Computed values

DFT-r2SCAN gives an In atom (neighbours O at 2.00, 2.03, 2.09 and 2.12 Å; nearest metal In at 3.16 Å; 2.61 Å from the defect) at an O vacancy (charge +2; the missing O was bonded to 3 In and 1 Zn; nearest metals In at 2.4 Å, Zn at 2.5 Å, In at 2.6 Å, In at 2.6 Å and In at 3.4 Å) in amorphous oxide with a metal composition of In:Ga:Zn = 2:1:1 (remark: not checked against measurements; a learned potential made the glass; without the cell's charged background, about 0.2 eV higher per unit of positive charge; with the core hole its sign may differ) an initial-state indium 1s core-electron binding energy minus its mean value in the film without defects of 0.71 eV and an initial-state ΔBE(In 1s) vs. the same atom without the defect of 0.44 eV.
transition-state theory on r2SCAN+rVV10 predicts that the etch step (*Ge)(*GeH)(*Si)Si(OH) + H2O(g) → (*Ge)(*Si)Si(OH)2 + *GeH2 (H2O breaking the Si-Ge dimer bond) on Si0.5Ge0.5(100), with OH on each dimer's Si and H on its Ge, on alternate sides of the row (at the Si that starts bonded to O at 1.66, Si at 2.36, Ge at 2.40 and Ge at 2.46 Å, whose 2.46 Å bond breaks, 1.22 nm² cell) (remark: this method missed its lab check on barriers; one random arrangement of the alloy) has a log₁₀[r(1 Torr, 250 °C)/s⁻¹] for reaction from the gas phase (r per free site) of -4.6, a log₁₀[r(1 Torr, 600 °C)/s⁻¹] for reaction from the gas phase (r per free site) of -1.7, a decadic logarithm of the barrier-crossing rate constant in s⁻¹ from the adsorbed state at 25 °C of -10.3, a decadic logarithm of the barrier-crossing rate constant in s⁻¹ from the adsorbed state at 250 °C of -0.7 and a decadic logarithm of the barrier-crossing rate constant in s⁻¹ from the adsorbed state at 600 °C of 4.4.
rev-vdW-DF2//r2SCAN+rVV10 predicts that the reaction GaCl* + 2 F* → Ga vacancy + GaF2Cl(g) at a top Ga atom (originally bonded to 3 F and 2 O) on F-terminated β-Ga2O3(010) (11.6 F/nm²) (1.37 nm² supercell) (remark: not checked against measurements; the surface is metastable, as it has a lower form) has an etch product desorption energy of 3.97 eV.
PBEsol ΔSCF on r2SCAN+rVV10 geometries gives a Si atom (bonded to N and 3 C; one of 2 alike) of intact adsorbed SiMe3(NHSiMe3) on bare Mo(110) slab (θ = 0.89 nm⁻²) (remark: not checked against measurements; the hole is probably overscreened in this small cell) a core-level Si 2p3/2 binding-energy shift (relative to Si bonded to N and 3 C in gaseous SiMe3(NHSiMe3), after adding the adsorbate-free surface's work function) of 0.00 eV.
harmonic transition-state theory on optB88-vdW//rev-vdW-DF2 predicts that the splitting of Mo(PF3)2* into Mo(PF3)* and PF3* on the tetragonal MoSi2(112) surface with silicon as the outermost layer (remark: the same calculation in rev-vdW-DF2 missed its lab check on barriers) has a log10 of the forward rate constant in s⁻¹ at 200 °C of -0.8, a log10 of the forward rate constant in s⁻¹ at 300 °C of 1.7, a log10 of the forward rate constant in s⁻¹ at 400 °C of 3.5 and a 300 °C reverse rate constant per site at unit coverages, log10(k/s⁻¹) of 13.1.
HSE06//r2SCAN+rVV10 gives the removal of one surface atom as SnF4(g) on hydroxylated rutile SnO2(110), with 4.7 terminal OH and 4.7 bridging OH per nm², after replacing 9.3 OH per nm² by F (1.29 nm² supercell) (remark: not checked against measurements; an upper bound; sensitive to the slab's thickness) a removal energy of the most easily removed site found, with surface species providing any ligands of 6.03 eV.
r2SCAN-D4/SMD//B3LYP-D4 predicts that the aqueous cleavage of the Ge-O bond of Ge(OH)3-OSiH3 (a cluster model of SiGe's oxide) by two HF (reactants plus 3 explicit H2O, preformed etchant complex conc. 1 M, associative mechanism) (remark: this method missed its lab check) has a Gibbs free energy change for forming the third intermediate (adduct) from the isolated reactants at 25 °C of 3.8 kJ/mol, a G_rel of the 4th TS (H transfer, 25 °C, zero at separated reactants) of 14.3 kJ/mol, a G(INT4, adduct) − G(separated reactants) at 25 °C of 12.2 kJ/mol, a G_rel of the 5th TS (Ge-O bond scission, T = 25 °C, referenced to separated reactants) of 21.9 kJ/mol and a G_rel of the product complex (25 °C, reference: infinitely separated reactants) of -5.1 kJ/mol.
r2SCAN-D4//ωB97X-D3(BJ) gives the pre-reactive complex for gas-phase ligand exchange between RhCl3 and AlI3 to form RhCl2I and AlClI2 (in the singlet electronic state) (remark: not checked against measurements; a ground state's spin is unsure) an enthalpy relative to the separated reactants at 298 K of -44.1 kJ/mol.
rev-vdW-DF2 gives solid Si2H6O (SMILES [SiH3]O[SiH3]) (molecular crystal, space group P212121, 4 formula units per primitive cell) a mass density of 1.178 g/cm^3, a smallest lattice constant of 4.559 Å, a second-smallest lattice parameter, median(a, b, c) of 7.630 Å, a longest cell axis length of 12.684 Å and a lowest Γ-point optical phonon wavenumber of 38 cm-1.
rev-vdW-DF2 predicts that CH3C(C)C(C)CH3 adsorbed on Ru/Si-terminated CsCl-type RuSi(110) (remark: this method missed its lab check) has a reaction energy of formation from gaseous CH4 and gaseous H2 of 6.13 eV.
LDA on r2SCAN+rVV10 geometries gives an O vacancy at the 180° domain wall on (100) in polar orthorhombic (Pca2₁) HfO2 (unflipped tetragonal distortion, zero polar-layer shift across the wall, q = +2, defect at x = 0.25, y = 0.25, z = 0.25 of the nonpolar parent cell, 4-fold O site, areal density 1/(51 Å²) on the wall, wall migration with oxygen remaining in the same tetrahedral hole) (remark: not checked against measurements; depends on the cell's width) a barrier to domain-wall motion in the defect-free reference, same wall area of 0.316 eV.
B2GP-PLYP-D3(BJ)//ωB97X-D3(BJ) predicts that electron-impact dissociative attachment of MoOBr2 gas forming MoBr2 and O⁻ (remark: not checked against measurements) has a thermodynamic threshold energy at 0 K of 5.52 eV.